Simulation summary

Calculations on Pt2TiO6 [P-31m] with r²SCAN yield a lattice thermal conductivity in its best direction at 300 K by the Boltzmann equation in r2SCAN of 33.09 W/(m K) and a ratio of the lattice thermal conductivity to the linear expansion at 300 K in r2SCAN of 5.49 MW/m. Calculations on Rb$_8$In$_{27}$Sb$_{19}$ [R3m] with r2SCAN+rVV10 yield a lattice thermal conductivity in its best direction at 300 K by the Boltzmann equation in r2SCAN of 0.68 W/(m K). Calculations on YTa$_3$O$_9$ [P2$_1$/m] with r²SCAN yield a lattice thermal conductivity in its best direction at 300 K by the Boltzmann equation in r2SCAN of 8.20 W/(m K) and a ratio of the lattice thermal conductivity to the linear expansion at 300 K in r2SCAN of 0.94 MW/m. Calculations on Ag$_3$Au$_3$Ta$_2$Te$_8$ [R3m] (temperature: 300) with r2SCAN+rVV10 yield a lattice thermal conductivity in its best direction at 300 K by the Boltzmann equation in r2SCAN of 1.48 W/(m K), a mean lattice thermal conductivity with one isotope of each element at 300 K by the Boltzmann equation in r2SCAN of 1.48 W/(m K), a share of the heat-carrying phonons' scattering that is by four-phonon collisions at 300 K by the Boltzmann equation in r2SCAN of 26.0 %, a free path beyond which half of the heat is carried at 300 K by the Boltzmann equation in r2SCAN of 62.3 nm, a lattice thermal conductivity along a at 300 K by the Boltzmann equation in r2SCAN of 1.47 W/(m K) and a lattice thermal conductivity along b at 300 K by the Boltzmann equation in r2SCAN of 1.47 W/(m K). With r²SCAN, we obtain for Cs$_2$RbSrSiS$_4$Br [P2$_1$/c] (temperature: 300) a lattice thermal conductivity in its best direction at 300 K by the Boltzmann equation in r2SCAN of 0.36 W/(m K), a mean lattice thermal conductivity with one isotope of each element at 300 K by the Boltzmann equation in r2SCAN of 0.30 W/(m K), a share of the heat-carrying phonons' scattering that is by four-phonon collisions at 300 K by the Boltzmann equation in r2SCAN of 14.6 %, a free path beyond which half of the heat is carried at 300 K by the Boltzmann equation in r2SCAN of 4.1 nm, a lattice thermal conductivity along a at 300 K by the Boltzmann equation in r2SCAN of 0.21 W/(m K) and a lattice thermal conductivity along b at 300 K by the Boltzmann equation in r2SCAN of 0.36 W/(m K). Calculations on ScSbO$_4$ [P2$_1$/c] with r²SCAN yield a lattice thermal conductivity in its best direction at 300 K by the Boltzmann equation in r2SCAN of 24.51 W/(m K). Calculations on AgBeAuSiTe$_4$ [I$\bar{4}$] (temperature: 300) with r²SCAN yield a lattice thermal conductivity in its best direction at 300 K by the Boltzmann equation in r2SCAN of 0.59 W/(m K), a mean lattice thermal conductivity with one isotope of each element at 300 K by the Boltzmann equation in r2SCAN of 0.54 W/(m K), a share of the heat-carrying phonons' scattering that is by four-phonon collisions at 300 K by the Boltzmann equation in r2SCAN of 30.3 %, a free path beyond which half of the heat is carried at 300 K by the Boltzmann equation in r2SCAN of 11.4 nm, a lattice thermal conductivity along a at 300 K by the Boltzmann equation in r2SCAN of 0.59 W/(m K) and a lattice thermal conductivity along b at 300 K by the Boltzmann equation in r2SCAN of 0.59 W/(m K). Calculations on La$_2$Si$_2$As$_2$P$_3$H [P2$_1$] with r²SCAN yield a lattice thermal conductivity in its best direction at 300 K by the Boltzmann equation in r2SCAN of 6.38 W/(m K). Calculations on chalcopyrite zinc germanium dinitride (temperature: 300) with r²SCAN yield a lattice thermal conductivity in its best direction at 300 K by the Boltzmann equation in r2SCAN of 69.30 W/(m K), a mean lattice thermal conductivity with one isotope of each element at 300 K by the Boltzmann equation in r2SCAN of 70.05 W/(m K), a share of the heat-carrying phonons' scattering that is by four-phonon collisions at 300 K by the Boltzmann equation in r2SCAN of 3.6 %, a free path beyond which half of the heat is carried at 300 K by the Boltzmann equation in r2SCAN of 312.9 nm, a lattice thermal conductivity along a at 300 K by the Boltzmann equation in r2SCAN of 61.54 W/(m K) and a lattice thermal conductivity along b at 300 K by the Boltzmann equation in r2SCAN of 61.54 W/(m K). Calculations on Co$_4$Sn$_3$Ge$_3$Te$_6$ [R$\bar{3}$] (temperature: 300) with r²SCAN yield a lattice thermal conductivity in its best direction at 300 K by the Boltzmann equation in r2SCAN of 3.72 W/(m K), a mean lattice thermal conductivity with one isotope of each element at 300 K by the Boltzmann equation in r2SCAN of 3.47 W/(m K), a share of the heat-carrying phonons' scattering that is by four-phonon collisions at 300 K by the Boltzmann equation in r2SCAN of 6.0 %, a free path beyond which half of the heat is carried at 300 K by the Boltzmann equation in r2SCAN of 84.1 nm, a lattice thermal conductivity along a at 300 K by the Boltzmann equation in r2SCAN of 3.24 W/(m K) and a lattice thermal conductivity along b at 300 K by the Boltzmann equation in r2SCAN of 3.24 W/(m K). Calculations on CuPN$_2$ [R$\bar{3}$m] (temperature: 300) with r²SCAN yield a lattice thermal conductivity in its best direction at 300 K by the Boltzmann equation in r2SCAN of 127.06 W/(m K), a mean lattice thermal conductivity with one isotope of each element at 300 K by the Boltzmann equation in r2SCAN of 125.65 W/(m K), a share of the heat-carrying phonons' scattering that is by four-phonon collisions at 300 K by the Boltzmann equation in r2SCAN of 9.3 %, a free path beyond which half of the heat is carried at 300 K by the Boltzmann equation in r2SCAN of 190.8 nm, a lattice thermal conductivity along a at 300 K by the Boltzmann equation in r2SCAN of 118.83 W/(m K) and a lattice thermal conductivity along b at 300 K by the Boltzmann equation in r2SCAN of 118.83 W/(m K). With r²SCAN, we obtain for MgPo (magnesium polonide) [F$\bar{4}$3m] (temperature: 300) a lattice thermal conductivity in its best direction at 300 K by the Boltzmann equation in r2SCAN of 10.25 W/(m K), a mean lattice thermal conductivity with one isotope of each element at 300 K by the Boltzmann equation in r2SCAN of 10.27 W/(m K), a share of the heat-carrying phonons' scattering that is by four-phonon collisions at 300 K by the Boltzmann equation in r2SCAN of 22.3 %, a free path beyond which half of the heat is carried at 300 K by the Boltzmann equation in r2SCAN of 419.7 nm, a lattice thermal conductivity along a at 300 K by the Boltzmann equation in r2SCAN of 10.25 W/(m K) and a lattice thermal conductivity along b at 300 K by the Boltzmann equation in r2SCAN of 10.25 W/(m K).